DFT results

Pd$_6$MgSb$_2$ [P$\bar{6}$2m]; DFT-r2SCAN; density of states at the Fermi energy including spin-orbit interaction 0.35 per eV per atom
(H3O)Al(H5O2)F5·2H2O [Pc]; r2SCAN+rVV10; elastic constant C$_{46}$ -4.2 GPa
AgSr$_5$O$_6$ [C2/m]; DFT-r2SCAN; elastic constant C$_{46}$ -7.1 GPa
BaNiCuSi [P-3m1]; DFT-r2SCAN; spectral reflectance R(λ) at 450 nm 39 %; spectral reflectance R(λ) at 550 nm 51 %; spectral reflectance R(λ) at 633 nm 57 %; spectral reflectance R(λ) at 650 nm 58 %
AuYbSi [Imm2]; DFT-r2SCAN; elastic constant C$_{44}$ 56.8 GPa; elastic constant C$_{55}$ 64.5 GPa; elastic constant C$_{66}$ 50.9 GPa
CuAg$_2$Cl$_6$ [P2$_1$/c]; r2SCAN+U+rVV10; calculated band gap 0.00 eV
PtCaBaSi$_3$ [Fmmm]; DFT-r2SCAN; 5p-projected electron count per Ba site in the occupied bands 6.0; Ba 5p-band center vs. E$_F$ (occupied states) -13.17 eV; 5d-projected electron count per Pt site in the occupied bands 9.2; Pt 5d-band center vs. E$_F$ (occupied states) -3.40 eV; 3p-projected electron count per Si site in the occupied bands 3.3; Si 3p-band center vs. E$_F$ (occupied states) -2.99 eV
FeTlBr$_4$ [I4$_1$/amd]; r2SCAN+U+rVV10; energy offset ΔE to the next same-spin valence band 0.00 eV